1. Pt in Fm-3m, beryllium replacing platinum at the intrinsic stacking fault on the (111) plane: r²SCAN Bader charge of Be (on the site nearest the fault plane) 1.62 e, distance from Be to its nearest atom (on the site nearest the fault plane) 2.563 Å, Bader charge of Be (far from the fault) 1.63 e, distance from Be to its nearest atom (far from the fault) 2.703 Å, relaxation volume (far from the fault) -5.1 Å³